Formula  System  Functional  Remark  Enthalpy relative to the separated reactants at 298 K [kJ mol⁻¹]
product complex of the gas-phase ligand exchange Ti(N(CH3)2)4 + Al(CH3)3 → Ti(N(CH3)2)3(CH3) + Al(N(CH3)2)(CH3)2  singlet state  PW6B95-D3(BJ)//ωB97X-D3(BJ)  not checked against measurements  -114.4
reactant complex of the gas-phase ligand exchange MoH2Cp2 + AlH3 → MoH3Cp + AlH2Cp  singlet state  PW6B95-D3(BJ)//ωB97X-D3(BJ)  not checked against measurements  -101.1